Computed values

Compound, Space group, Case, observed, Theory, Remark, Result
tetragonal SrPbP, P4/nmm, -, -, HSE12s, -, bulk elastic modulus 42 GPa
orthorhombic MgAl₂O₄, Cmcm, +2.25% strain applied along the [100] axis, "unstrained MgAl2O4 (Fd-3m): electronic permittivity 3 (square of refractive index); unstrained MgAl2O4 (spinel, Fd-3m): refractive index 1.71 (single crystal, at 589 nm, refractometer)", r2SCAN+D3(BJ)-ATM, -, mean electronic dielectric constant ε_∞ 3.109; zero-frequency electronic refractive index (directional average) 1.763
cubic FrCsPb₂F₆, Fm3̄m, -, -, WC, doubtful: it includes the strain energy of another functional's geometry, excess enthalpy over a mechanical mixture of Pm3̄m FrPbF₃ and Pm3̄m CsPbF₃ 0.092 meV per atom
orthorhombic TaPt₂Cu, Pmmm, -, -, MACE-MPA-0 (machine-learned potential), -, formation energy per atom -0.5 eV per atom